According to HISS+SOC, a (11-20) slab of Al$_{2}$BPAs$_{2}$ [P3m1, #156] (7.5 Å thick) (remark: doubtful: it includes the strain energy of another functional's geometry) has a surface formation energy of 0.6 J/m2.

At the HSE12s level, a (110) slab of In$_{2}$CuPd$_{3}$ [P4/mmm, #123] (9.2 Å thick) (remark: doubtful: it includes the strain energy of another functional's geometry) shows a surface formation energy of 1.0 J/m2.

According to vdW-DF-C09, a (010) slab of ScY$_{2}$LaO$_{6}$ [Cm, #8] (7.4 Å thick) (remark: doubtful: it includes the strain energy of another functional's geometry) has a surface formation energy of 1.3 J/m2.

According to DFT (PBEsol), the (11-20) surface of Sc2InS [R3m] (5.3 Å film) has a surface formation energy of 1.2 J/m2.

According to DFT (PBEsol), the (100) surface of FrAuSe [Cmcm] (3.6 Å film) has a surface formation energy of 0.2 J/m2.

According to DFT (PBEsol), a (10-11) slab of Ru$_{7}$Ta$_{6}$ [R-3m, #166] (13.1 Å thick) has a surface formation energy of 2.8 J/m2.

According to hybrid DFT (HSE06), a (11-20) slab of AlCuNiZr [P-6m2, #187] (8.3 Å thick) (remark: doubtful: it includes the strain energy of another functional's geometry) has a surface formation energy of 2.0 J/m2.

At the DFT (LDA) level, a (010) slab of Zn$_{2}$Cu$_{4}$Y$_{3}$ [C2/m, #12] (4.3 Å thick) (remark: doubtful: it includes the strain energy of another functional's geometry) shows a surface formation energy of 1.5 J/m2.

According to SCAN+rVV10, a (001) slab of Sn$_{2}$RhCa [Cmcm, #63] (7.5 Å thick) (remark: doubtful: it includes the strain energy of another functional's geometry) has a surface formation energy of 1.1 J/m2.

At the DFT (PBEsol) level, a (110) slab of Zn$_{4}$Cu$_{2}$Y$_{3}$ [C2/m, #12] (7.9 Å thick) shows a surface formation energy of 1.3 J/m2.

At the SevenNet-l3i5 (machine-learned potential) level, a (110) slab of Sn$_{4}$Co [I4$_{1}$/acd, #142] (8.7 Å thick) shows a surface formation energy of 0.5 J/m2.

According to HSE12s, the (110) surface of Zr4CoAg [P4/mmm] (4.5 Å film) (remark: doubtful: it includes the strain energy of another functional's geometry) has a surface formation energy of 1.9 J/m2.